Computed values

Ni3PtO8 (P4332) / r2SCAN+U / shear modulus: 67 GPa / Young's modulus: 168 GPa
CoCuPt<sub>2</sub> (R-3m, #166) / r²SCAN / shear modulus: 88 GPa / Young's modulus: 232 GPa
Mg3Ga10Sn3P16 (P-43n) / r²SCAN / shear modulus: 44 GPa / Young's modulus: 111 GPa
BaNiP2O7 (P-1) / r2SCAN+U / shear modulus: 36 GPa / Young's modulus: 91 GPa
Hf<sub>2</sub>N<sub>4</sub>ScSr (R-3m, #166) / r²SCAN / shear modulus: 150 GPa / Young's modulus: 360 GPa
Al<sub>2</sub>HfNb (I4/mmm, #139) / r²SCAN / shear modulus: 67 GPa / Young's modulus: 173 GPa
wolframite-type MnMoO4 (P2/c) / r2SCAN+U / shear modulus: 40 GPa / Young's modulus: 109 GPa
Cs<sub>2</sub>O<sub>6</sub>PoTe (Fm-3m, #225) / r²SCAN / shear modulus: 78 GPa / Young's modulus: 195 GPa
IrRh<sub>2</sub>S<sub>4</sub> (C2/m, #12) / r2SCAN+rVV10 / shear modulus: 88 GPa / Young's modulus: 227 GPa
Sc8Ti7N14 (P-1) / r²SCAN / shear modulus: 168 GPa / Young's modulus: 405 GPa
AlPt<sub>5</sub>Ti (P4/mmm, #123) / r²SCAN / shear modulus: 102 GPa / Young's modulus: 265 GPa
MnTi6C3O6 (P-31m) / r²SCAN / shear modulus: 83 GPa / Young's modulus: 210 GPa
AsGe<sub>6</sub>Sn (P-3m1, #164) / r²SCAN / shear modulus: 40 GPa / Young's modulus: 97 GPa
HgAl2O4 (Fd-3m) / r2SCAN+rVV10 / shear modulus: 59 GPa / Young's modulus: 162 GPa
tetragonal CsN<sub>3</sub> / r2SCAN+rVV10 / shear modulus: 4 GPa / Young's modulus: 12 GPa
Lu<sub>2</sub>Mn<sub>2</sub>O<sub>7</sub> (Fd-3m, #227) / r2SCAN+U / shear modulus: 126 GPa / Young's modulus: 317 GPa